DFT results

[RPBE] Nb at the Mo/TiN coincidence phase boundary, (110) plane of Mo against the N-terminated (111) plane of TiN, A = 0.98 nm² per solute, coincidence lattice of 14:13 surface meshes, azimuthal rotation 0.8°, TiN strained by 0.2% and -2.7% (remark: not checked against measurements; an idealized interface, with no sites tried inside the TiN): segregation energy from a substitutional site in bulk Mo (negative if bound) (most stable site) = -0.63 eV
[DFT-r2SCAN] Ni at the Mo(110)/β-Si3N4(0001) coincidence interface, A = 1.05 nm² per solute, coincidence lattice of 15:2 surface meshes, azimuthal rotation 19.5°, Si3N4 strained by 3.6% and 1.5% (remark: not checked against measurements; an idealized interface, with no sites tried inside the Si3N4): segregation energy from a substitutional site in bulk Mo (negative if bound) (most stable site) = -1.70 eV
[DFT-r2SCAN] Si at the [001] Σ13 (510) symmetric tilt grain boundary in bcc Mo, most favorable interstitial site, 1 solute per 0.76 nm² of boundary (remark: this method missed its lab check): segregation energy from a substitutional site in bulk Mo (negative if bound) = -1.05 eV
[DFT-r2SCAN] Al at the coincidence interface of Mo(110) with Ru(0001), substituting on the most compressed Mo site, one solute atom per 1.05 nm², matched at 15:16 surface cells, rotated by 24.7°, Ru strained by 3% and 0.9% (remark: not checked against measurements; an idealized interface, with no sites tried inside the Ru): segregation energy from a substitutional site in bulk Mo (negative if bound) = -0.16 eV
[DFT-r2SCAN] Ag at the coincidence interface of Mo(110) with Al-terminated α-Al2O3(0001), most stable interstitial site, one solute atom per 0.77 nm², matched at 11:4 surface cells, rotated by 7.1°, Al2O3 strained by 2.4% and -3.9% (remark: not checked against measurements; an idealized interface, with no sites tried inside the Al2O3; the cell's two interfaces act on each other across the thin layer): segregation energy from a substitutional site in bulk Mo (negative if bound) = -1.17 eV
[RPBE] Nb at the coincidence boundary between Mo (110) and 3C-SiC (111) terminated by Si, A = 0.84 nm² per solute, coincidence lattice of 6:5 surface meshes, azimuthal rotation 19.5°, SiC strained by 2.3% and 0.2% (remark: not checked against measurements; an idealized interface, with no sites tried inside the SiC): segregation energy from a substitutional site in bulk Mo (negative if bound) (most stable site) = -0.25 eV